Simulation summary

the reaction H2* + Cl* → HCl* + H* on Ir(111) was studied in optB88-vdW//rev-vdW-DF2 (remark: not checked against measurements), where its surface reaction energy ΔE, each adsorbate in its own cell equals 0.23 eV.
Within RPBE//rev-vdW-DF2, the reaction RhH(PF3)4* + H* → Rh(PF3)4* + H2* on Rh(111) (remark: this method puts whole depositions too far uphill; an adsorbed state has a lower form, perhaps behind a barrier) is found to have a surface reaction energy ΔE, each adsorbate in its own cell of -0.66 eV.
Within r²SCAN+rVV10, the reaction Si-O + H2 → Si-H + H-O of one molecule with one Si-O bond in organosilicate glass (SiCOH) with one methyl group to each Si (modelled as Si22C22O33H66) (at one 1.63 Å bond picked for a low product, with the attacked Si bonded to 3 O and 1 C, and the leaving O to 2 Si at an angle of 135° to the bond) (remark: this method missed its lab check on reaction energies; the glass is a bond-switching model) is found to have an overall reaction energy from the free gas molecule and guest-free glass to the product (negative if downhill) of 0.81 eV.
the surface reaction CH(ads) + O(ads) → OH(ads) + C(ads) on Cu(111) was studied in r²SCAN+rVV10//rev-vdW-DF2 (remark: not checked against measurements), where its surface reaction energy ΔE, each adsorbate in its own cell equals 0.63 eV.
The reaction N-H* + Mo(PhEt)2 → N-Mo(PhEt)(PhEt·H)* (Mo(PhEt)2 = bis(ethylbenzene)molybdenum) on amorphous Si3N4 with 4.3 NH2 and 4.3 NH per nm² (1.16 nm² cell) was studied in r²SCAN+rVV10 (remark: not checked against measurements; a structure isn't fully relaxed; its edge-sharing tetrahedra may be unusually reactive; one patch of a glass that a learned potential made; the slab has a lower form), where its adsorbed-product state energy with respect to the isolated reactants (with annealing of the surface) equals 0.19 eV.
the conversion of adsorbed Mo(CH₂CHCH₂)₂ and adsorbed oxygen into adsorbed Mo(CH₂CHCH₂) and adsorbed CH₂CH(CH₂)O on Mo(110) was studied in r²SCAN+rVV10//rev-vdW-DF2 (remark: this method puts whole depositions too far uphill), where its surface reaction energy ΔE, each adsorbate in its own cell equals 2.34 eV.
Within RPBE//rev-vdW-DF2, the decomposition of CH₂* into CH* and H* over the Mo/Si-terminated (110) facet of MoSi₂ in its tetragonal phase (remark: not checked against measurements) is found to have a surface reaction energy ΔE, each adsorbate in its own cell of -0.41 eV.
the reaction TaCp(CO)4* + H* → Ta(CO)4* + CpH* on Al-terminated Al3Ta(110) was studied in rev-vdW-DF2 (remark: this method puts whole depositions too far uphill), where its surface reaction energy ΔE, each adsorbate in its own cell equals -0.98 eV.